First-principles data

formula	case	theory	remark	log10 of the net turnover frequency in s⁻¹ at 150 °C, neglecting competing reactions	log10 of the net turnover frequency in s⁻¹ at 250 °C, neglecting competing reactions	log10 of the net turnover frequency in s⁻¹ at 350 °C, neglecting competing reactions
amorphous HfO2 with 6.7 OH/nm²	reaction [C4H10O3Si]H* + Hf(NMe2)4 → [C4H10O3Si]Hf(NMe2)3* + HNMe2 (Hf(NMe2)4 = tetrakis(dimethylamido)hafnium) at a full inhibitor layer of butyltrihydroxysilane (bound by Si(nBu)(OH)3 + OH* → SiC4H11O3* + H2O; 4.2 per nm²), less one molecule per cell,, A = 1.19 nm², P = 10 Pa	transition-state theory on optB88-vdW//r2SCAN+rVV10	not checked against measurements; one patch of a glass that a learned potential made; the reference layer relaxed to a lower form; with estimated vibrations	4.1	4.1	3.6